Simulation summary

[DFT (LDA)] HgTe, (110) slab, roughly 7 Å in thickness, outermost Te sites occupied by S: calculated VBM–CBM gap = 0.33 eV
[DFT-HSE06] ScN, (001) slab, roughly 11 Å in thickness, outermost Sc sites occupied by In: conduction band minimum below the vacuum level = 3.26 eV